At the hybrid DFT (HSE06) level, NH4At (P-43m) shows a calculated largest spacing between adjacent energy levels near the Fermi level of 3.236 eV and a calculated gap between the highest occupied and lowest unoccupied levels of 3.236 eV. According to DFT (PBEsol), the (010) surface of BeHgS2 (Pmn21) (15.3 Å film) has a surface energy σ of 0.34 J/m^2. According to hybrid DFT (HSE06), neutral Rh on the Ga site (Rh_Ga) (site 1 of 3) in HfRh4Ga3 (P4/mmm) (32-atom cell, from the pure elements) (remark: doubtful: it includes the strain energy of another functional's geometry) has a formation energy of 2.27 eV. At the DFT (PBEsol) level, a film with its surfaces parallel to the (001) planes of CdSn4Se5 (about 15 Å thick ({100} on the underlying cubic axes)) shows a length of lattice vector a of 4.179 angstrom, a nearest-neighbor distance averaged over all atoms of 2.858 angstrom and a separation of the outermost nuclei along the surface normal of 11.59 angstrom.